First-principles data

ZrO2 (P21/c), Sc migration by the vacancy mechanism, monoclinic, on Zr's site, paired with a vacancy of Zr, charge -5; HSE06 hybrid DFT (remark: The guest and the vacancy have formal charges of one sign, so they may repel, and be kept together only by the definition); migration barrier (along [0 0 1]) 2.39 eV; top of the highest hop in which the guest moves 2.39 eV